First-principles data

Ca2Cu3Zn4 in Fmmm, orthorhombic by r2SCAN meta-GGA → real part of the dielectric constant at a wavelength of 633 nm -14, ε_2 at 633 nm 17
ZnNbF6 in P312, trigonal by r2SCAN meta-GGA → E_above_hull 29 meV per atom, atomization energy per atom 4.63 eV per atom, volumetric mass density 4.36 g/cm3
Mg6Cu16Si7 in Fm-3m, cubic by r2SCAN meta-GGA → ω_p 4.49 eV, r.m.s. Fermi speed 7.41 ×10⁵ m/s, ρ_0λ product 19.5 ×10⁻¹⁶ Ω m²
NdTiO3 in Pnma, orthorhombic by r2SCAN+U → 5d orbital population per Nd atom (occupied states) 1.2, VBM-referenced center of mass of the occupied Nd 5d partial DOS -5.48 eV, 3d orbital population per Ti atom (occupied states) 2.1, VBM-referenced center of mass of the occupied Ti 3d partial DOS -3.67 eV, 2p orbital population per O atom (occupied states) 5.0, VBM-referenced center of mass of the occupied O 2p partial DOS -4.95 eV
C4H4BaO6 in P21/c, monoclinic by r2SCAN+rVV10 → m_e* 6.20 m₀
Sr2NiPtO6 in P21/c, monoclinic by r2SCAN+U → computed VBM–CBM gap 0.0 eV
CaMg6In6 in Immm, orthorhombic by r2SCAN meta-GGA → 5s orbital population per In atom (occupied states) 1.5, normalized first moment of the occupied In 5s projected density of states about E_F -5.29 eV, 5p orbital population per In atom (occupied states) 2.8, normalized first moment of the occupied In 5p projected density of states about E_F -2.53 eV
CoPd6Au in P4/mmm, tetragonal by r2SCAN meta-GGA → average volume per atom 15 Å³ per atom
Sc5Mg4Hf in P4/mmm, tetragonal by r2SCAN meta-GGA → reflectance (λ = 450 nm) 53 %, reflectance (λ = 550 nm) 54 %, reflectance (λ = 633 nm) 57 %, reflectance (λ = 650 nm) 57 %
V8GaC4 in C2/m, monoclinic by r2SCAN meta-GGA → ε_2 at 0.5 eV excluding the intraband (Drude) term 63, ε_2 at 0.75 eV excluding the intraband (Drude) term 49, ε_2 at 1 eV excluding the intraband (Drude) term 41, ε_2 at 1.25 eV excluding the intraband (Drude) term 38, ε_2 at 1.5 eV excluding the intraband (Drude) term 30, ε_2 at 2 eV excluding the intraband (Drude) term 22
RbNaCeBr6 in P-31c by r2SCAN+rVV10 → electron DOS effective mass 36 m₀, effective density of states in the conduction band at 300 K 5.5e+21 cm^-3, gap to the next-higher conduction band 0.00 eV, hole mass 13 m₀, density-of-states mass m_d* for holes 21 m₀, effective density of states in the valence band at 300 K 2.4e+21 cm^-3
RbCd2F6 in P-31m, trigonal by r2SCAN meta-GGA → zz component of the F electric-field-gradient tensor in its principal axis system 11.3 ×10²¹ V/m², asymmetry parameter of the electric field gradient at F 0.52